We ran r2SCAN+U on W2CrMgO8 [#65] and found that its V/N is 10.8 Å3/atom.